First-principles data

Cu2O(100) with 5.6 bridging OH per nm² (a model of copper's native oxide) versus amorphous SiO2 with 4.1 OH per nm², initial uptake of bis(2,4-dimethylpentadienyl)ruthenium with no inhibitor, precursor at 10 Pa
functional: transition-state theory on HSE06-D3(BJ)//r2SCAN+rVV10 (no better than guessing on published processes)
remark: r2SCAN+rVV10 missed its lab check on sticking probabilities; first steps on ideal surfaces, not a film's selectivity; one patch of a glass that a learned potential made; the slab has a lower form; this approach missed its lab check on selectivity; uptake on SiO2 is rough; uptake on oxidised Cu may be too low
log₁₀ of the uptake selectivity ratio, oxidized Cu over SiO2, at 250 °C: 1.5
log₁₀ of the uptake selectivity ratio, oxidized Cu over SiO2, at 350 °C: 1.4

SnS-structured monolayer GeS, relaxed from an initially polar configuration at a biaxial strain of -2%
functional: r2SCAN+rVV10
remark: not checked against measurements
lattice parameter in the armchair direction: 4.504 Å
lattice constant along the zigzag (ZZ) axis: 3.464 Å
distance between the top and bottom atomic planes: 2.63 Å
off-center displacement of the metal ions along the armchair axis: 0.634 Å
in-plane component of the 2D polarization: 560 pC/m
cation effective charge over the full polar displacement: 4.3 e

Tl-substituted SiGe (F-43m, 3.12% Tl occupancy on the Si site, 7.3×10²⁰ cm⁻³), chemically ordered alloy, periodic neutral impurities, r2SCAN lattice of the undoped host, spin-orbit coupling neglected
functional: TASK on r2SCAN geometries
remark: not checked against measurements
change in VBM energy due to doping, with the host atom cores as reference: 0.223 eV
Bloch character retained by the valence band edge: 84 %
percentage contribution of thallium to the valence band maximum (VBM): 6.5 %
doping-induced conduction band edge shift (aligned at the host cores): 0.053 eV
unfolded spectral weight of the conduction band minimum: 97 %
Tl share of the CB edge: 1.1 %

amorphous In-Zn oxide (In:Zn = 2:1), In atom (bonded to 6 O; 3.30 Å from the defect) at interstitial H (charge -1; as a hydroxyl; nearest metals Zn at 2.3 Å, Zn at 2.5 Å, In at 2.7 Å, In at 2.9 Å and In at 2.9 Å)
functional: LAK on r2SCAN geometries
remark: such values missed their lab check, which had only other elements; a learned potential made the glass; it may ionize in a larger cell; metals trap two of the electrons, and in HSE06 such forms are almost never as stable as charge +1; includes a lasting rearrangement of the glass
¹¹⁵In NMR quadrupolar coupling parameter C_Q: 253 MHz